First-principles data

Calculations on the gas-phase dissociative electron attachment e⁻ + Ir(hfac) → Ir⁻ + hfac (hfac: hexafluoroacetylacetonato) with PBE0-D3(BJ)//ωB97X-D3(BJ) (remark: not checked against measurements) yield a thermochemical threshold Eth(0 K) of 2.03 eV.
Calculations on the gas-phase dissociative electron attachment e⁻ + SiMeBr3 → SiMeBr2 + Br⁻ with r2SCAN-D4//ωB97X-D3(BJ) (remark: not checked against measurements) yield a thermochemical threshold Eth(0 K) of 0.53 eV.
With PBE0-D3(BJ)//ωB97X-D3(BJ), we obtain for the gas-phase ion-pair formation e⁻ + Ru(allyl)2(CO)2 → Ru(allyl)(CO)2⁻ + allyl⁺ + e⁻ (remark: not checked against measurements) a thermochemical threshold Eth(0 K) of 8.80 eV.
Calculations on ion-pair production of [SCl]⁺ and [SCl]⁻ from S2Cl2 by electron impact in the gas phase (parent molecule: disulfur dichloride) with r2SCAN-D4//ωB97X-D3(BJ) (remark: not checked against measurements) yield a thermochemical threshold Eth(0 K) of 9.83 eV.